First-principles data

formula & symmetry & functional & average volume per atom [A^3/atom] \\
\hline
TcClF3 & No. 7 & r²SCAN+rVV10 & 16.7 \\